| compound | symmetry | system | method | remark | energy of formation [eV] |
|---|---|---|---|---|---|
| MgZnSe2 | Cm | neutral O interstitial, 24-atom cell, from the pure elements | AM05 | doubtful: it includes the strain energy of another functional's geometry | -0.8 |
| Mg2CaBa3 | P4/mmm | neutral barium-site vacancy (8-fold site), 24-atom supercell, referenced to the pure elements | DFT-PBEsol | - | 1.5 |
| Cu2Sc2Sr3O5Se2 | I4/mmm | neutral oxygen-site vacancy (4-fold site), 28-atom supercell, referenced to the pure elements | DFT-PBEsol | - | 6.4 |
| AlGa4N4P | Imm2 | neutral nitrogen on the phosphorus site, 50-atom supercell, referenced to the pure elements | r2SCAN+D3(BJ)+SOC | doubtful: it includes the strain energy of another functional's geometry | -1.8 |
| Sn2Pd6Te | P-62m | neutral tin-site vacancy, 27-atom supercell, referenced to the pure elements | r2SCAN-L | doubtful: it includes the strain energy of another functional's geometry | 1.6 |
| SnMg4SiO8 | C2/m | neutral native silicon interstitial, 28-atom supercell, referenced to the pure elements | DFT-PBEsol | - | 3.7 |
| Sc6SiAs2Se3 | C2/m | neutral selenium-site vacancy (site 2 of 2), 36-atom supercell, referenced to the pure elements | BEEF-vdW | doubtful: it includes the strain energy of another functional's geometry | 3.9 |
| Sc3AlO6 | C2/m | neutral O vacancy (3-fold site), 40-atom cell, from the pure elements | vdW-DF2 | doubtful: it includes the strain energy of another functional's geometry | 6.8 |
| Al4In3As7 | Cm | neutral hydrogen in an interstitial position, 42-atom supercell, referenced to the pure elements | DFT-PBEsol | - | 1.4 |
| SnSc6MgN8 | P-42m | neutral nitrogen-site vacancy (next to 1 Mg and 3 Sc), 32-atom supercell, referenced to the pure elements | hybrid DFT (HSE06) | - | 4.0 |
| Ni2Cu4Al9 | P-3m1 | neutral Cu vacancy (next to 8 Al and 3 Cu), 45-atom cell, from the pure elements | DFT (LDA) | doubtful: it includes the strain energy of another functional's geometry | 0.8 |
| Al4Cu4WTa3 | Cm | neutral copper on the aluminum site (next to 2 Al, 4 Cu and 6 Ta), 36-atom supercell, referenced to the pure elements | hybrid DFT (HSE06) | doubtful: it includes the strain energy of another functional's geometry | 1.3 |